DFT results

VO$_2$(IO$_3$) (space group Cc) by r2SCAN+rVV10 => I quadrupolar coupling constant C$_Q$ (absolute value) 979 MHz, I NQR frequency ν$_{NQR}$ (highest line) 286 MHz
Ag$_6$GaSb (space group P4/mmm) by r2SCAN => Sb quadrupolar coupling constant C$_Q$ (absolute value) 45.2 MHz, Sb NQR frequency ν$_{NQR}$ (highest line) 13.6 MHz
CsRbCeBr$_6$ (space group P$\bar{3}$1c) by r2SCAN+rVV10 => Rb quadrupolar coupling constant C$_Q$ (absolute value) 5.96 MHz, Rb NQR frequency ν$_{NQR}$ (highest line) 2.98 MHz, principal component of the electric field gradient at the cerium site 1.27 ×10²¹ V/m², EFG asymmetry (Ce) 0.00, principal component of the electric field gradient at the bromine site 8.71 ×10²¹ V/m², EFG asymmetry (Br) 0.16
Pd$_3$CuAl$_4$ (space group R3) by r2SCAN => Cu quadrupolar coupling constant C$_Q$ (absolute value) 0.935 MHz, Cu NQR frequency ν$_{NQR}$ (highest line) 0.468 MHz
C$_{12}$H$_{15}$NOS (space group P$\bar{1}$) by r2SCAN+rVV10 => N quadrupolar coupling constant C$_Q$ (absolute value) 3.14 MHz, N NQR frequency ν$_{NQR}$ (highest line) 2.84 MHz, principal component of the electric field gradient at the sulfur site -23.2 ×10²¹ V/m², EFG asymmetry (S) 0.78, S quadrupolar coupling constant C$_Q$ (absolute value) 38.9 MHz, S NQR frequency ν$_{NQR}$ (highest line) 21.3 MHz
TaNb$_2$Se$_6$ (space group C2/m) by r2SCAN+rVV10 => Nb quadrupolar coupling constant C$_Q$ (absolute value) 53.9 MHz, Nb NQR frequency ν$_{NQR}$ (highest line) 8.91 MHz
C$_{13}$H$_{10}$ClI$_2$N (space group C2/c) by r2SCAN+rVV10 => I quadrupolar coupling constant C$_Q$ (absolute value) 2070 MHz, I NQR frequency ν$_{NQR}$ (highest line) 620 MHz, principal component of the electric field gradient at the chlorine site 11.6 ×10²¹ V/m², EFG asymmetry (Cl) 0.43, Cl quadrupolar coupling constant C$_Q$ (absolute value) 22.9 MHz, Cl NQR frequency ν$_{NQR}$ (highest line) 11.8 MHz
MgRuSn (space group P4/nmm) by r2SCAN => Ru quadrupolar coupling constant C$_Q$ (absolute value) 50.7 MHz, Ru NQR frequency ν$_{NQR}$ (highest line) 15.2 MHz, principal component of the electric field gradient at the tin site -3.22 ×10²¹ V/m², EFG asymmetry (Sn) 0.00
K3Bi3UTe8 (space group R-3m) by r2SCAN+rVV10 => Bi quadrupolar coupling constant C$_Q$ (absolute value) 87.2 MHz, Bi NQR frequency ν$_{NQR}$ (highest line) 13.9 MHz
KLi$_2$SrH$_5$ (space group P4/mmm) by r2SCAN => Li quadrupolar coupling constant C$_Q$ (absolute value) 0.014 MHz, Li NQR frequency ν$_{NQR}$ (highest line) 0.007 MHz, principal component of the electric field gradient at the strontium site -0.93 ×10²¹ V/m², EFG asymmetry (Sr) 0.00, Sr quadrupolar coupling constant C$_Q$ (absolute value) 6.85 MHz, Sr NQR frequency ν$_{NQR}$ (highest line) 1.14 MHz
EuCrAmSnO6 (space group F-43m) by r2SCAN+U => Cr quadrupolar coupling constant C$_Q$ (absolute value) 1.52 MHz, Cr NQR frequency ν$_{NQR}$ (highest line) 0.761 MHz, principal component of the electric field gradient at the tin site -0.96 ×10²¹ V/m², EFG asymmetry (Sn) 0.00, principal component of the electric field gradient at the oxygen site 5.48 ×10²¹ V/m², EFG asymmetry (O) 0.21
Pt2Cu2ZnGa2 (space group C2/m) by r2SCAN => Zn quadrupolar coupling constant C$_Q$ (absolute value) 12.7 MHz, Zn NQR frequency ν$_{NQR}$ (highest line) 3.52 MHz, principal component of the electric field gradient at the gallium site 5.91 ×10²¹ V/m², EFG asymmetry (Ga) 0.26, Ga quadrupolar coupling constant C$_Q$ (absolute value) 24.4 MHz, Ga NQR frequency ν$_{NQR}$ (highest line) 12.3 MHz
K2ThBr2Cl4 (space group I4/mmm) by r2SCAN+rVV10 => Th quadrupolar coupling constant C$_Q$ (absolute value) 1213 MHz, Th NQR frequency ν$_{NQR}$ (highest line) 364 MHz, principal component of the electric field gradient at the bromine site 0.00 ×10²¹ V/m², principal component of the electric field gradient at the chlorine site 0.69 ×10²¹ V/m², EFG asymmetry (Cl) 0.53, Cl quadrupolar coupling constant C$_Q$ (absolute value) 1.36 MHz
CoNiPd$_2$ (space group P4/mmm) by r2SCAN => Ni quadrupolar coupling constant C$_Q$ (absolute value) 0.719 MHz, Ni NQR frequency ν$_{NQR}$ (highest line) 0.359 MHz, principal component of the electric field gradient at the palladium site 2.00 ×10²¹ V/m², EFG asymmetry (Pd) 0.00, Pd quadrupolar coupling constant C$_Q$ (absolute value) 31.9 MHz, Pd NQR frequency ν$_{NQR}$ (highest line) 9.56 MHz
Bi$_6$CoO$_8$(SO$_4$)$_2$ (space group C2) by r2SCAN+U => S quadrupolar coupling constant C$_Q$ (absolute value) 3.68 MHz, S NQR frequency ν$_{NQR}$ (highest line) 2.06 MHz
K2BaHg2Se4 (space group C2/m) by r2SCAN+rVV10 => Ba quadrupolar coupling constant C$_Q$ (absolute value) 50.9 MHz, Ba NQR frequency ν$_{NQR}$ (highest line) 25.7 MHz